Computed values

When MgNiGe in #129 is calculated with r2SCAN, the formation energy is -0.34 eV per atom.